DFT results

rutile-type tungsten dioxide by GGA-PBEsol -> electronic density of states near the Fermi level (within about 0.2 eV) 0.274 states/eV per atom
KLi2BN2 (I4/mmm) by GGA-PBEsol -> orientationally averaged effective hole mass (harmonic average) 1.210 mₑ
1T-hafnium diselenide (P-3m1), uniaxially strained by +1.6% along [11-20] by PBE+D3(BJ) -> volume per atom 24.4 Å^3/atom
VPbSSe3 (P3m1), using the VSnSSe3 cell parameters by PBE+D3(BJ) -> calculated VBM–CBM gap 0.00 eV